crystal, space group, system, functional, net magnetic moment of the defect with charge -2 [Bohr magnetons]
HZO (HfZrO4), Pc, "aluminum-lanthanum pair (Al_Zr–La_Zr), ordered alloy structure", DFT-HSE06, 0